Computed values

Q: What does GFN1-xTB (tight binding) give for SnSi5C6 (space group R3) (+0.8% biaxial strain in the (0001) plane)?
A: The hole mass (harmonic mean over directions) is 0.932 m_e, the energy relative to the unstrained cell is 2.098 meV/atom and the mean in-plane stress, positive in tension is 3.576 GPa.

Q: What does r²SCAN give for rock-salt cadmium telluride (space group #225)?
A: The bulk modulus is 54 GPa.
When it is measured, the bulk modulus is 68.7 GPa (6-coordinate, high-pressure phase).